Simulation summary

1. Hg4CdSe4Te (space group Imm2, No. 44): HSE06 hybrid DFT formation energy -0.38 eV per atom
2. AlBP2 (space group Pmn21, No. 31), uniaxial strain ∥ [001]: +1.6%: r2SCAN meta-GGA lattice constant a 3.468 Å, lattice constant b 6.295 Å, lattice constant c 5.825 Å, density 2.604 g/cm³, mean distance to the nearest neighbour 2.083 Å, shortest distance from P to its first shell of neighbours 1.975 Å
3. Cd2Mg2TeS3 (space group Pm, No. 6): GGA-PBEsol (remark: doubtful: it relaxed to a cell whose proportions differ from the given one's by over 8%) hole mass (harmonic mean over directions) 0.388 m_e, shear modulus (Hill average) 12.39 GPa, Young's modulus (Hill average) 32.70 GPa, highest zone-centre vibration of the computed cell 366.0 cm⁻¹, energy of mixing from MgCdTe2 and MgCdS2 in the Pm structure -17.03 meV/atom, Poisson's ratio (Hill average) 0.320
4. PdNb2Zr2 (space group I4/mmm, No. 139): HSEsol density of states within about 0.2 eV of the Fermi level 0.796 states/eV per atom
5. Cu2AuAsTe4 (space group I-42m, No. 121): r2SCAN meta-GGA lowest optical phonon at the zone centre (negative if imaginary) 35.54 cm⁻¹
6. AuKCsAs (space group Ama2, No. 40): HSEsol+SOC calculated smallest direct gap 1.569 eV, hole mass (harmonic mean over directions) 2.146 m_e, shear modulus (Hill average) 6.95 GPa, Young's modulus (Hill average) 18.70 GPa, Poisson's ratio (Hill average) 0.346, longitudinal speed of sound in a polycrystal 2.279 km/s
7. InTl2LuCl6 (space group R3, No. 146): PET-OMat-S (machine-learned potential) lowest optical phonon at the zone centre (negative if imaginary) 29.59 cm⁻¹
8. NiWTe (space group P3m1): DFT-LDA volume 16.5 Å³ per atom
9. LuCs3BrCl5 (space group P1, No. 1): HSE06 hybrid DFT volume 39.7 Å³ per atom
10. bismite (Bi2O3), P = 10 GPa: r2SCAN meta-GGA lowest optical phonon at the zone centre (negative if imaginary) 43.98 cm⁻¹, mean electronic relative permittivity 6.550, long-wavelength refractive index (mean over directions) 2.559; vs observed: Bi2O3 (monoclinic, P21/c) at ambient pressure: refractive index = 2.45 (at 589 nm, only one index listed)
11. HgMgLi2F6 (space group R3, No. 146), uniaxial strain ∥ [0001]: +1%: r2SCAN meta-GGA mean transverse strain -0.216 %
12. AgKH2 (space group C2/m, No. 12): HSE06 hybrid DFT (remark: without LO-TO splitting) highest zone-center phonon 1179 cm⁻¹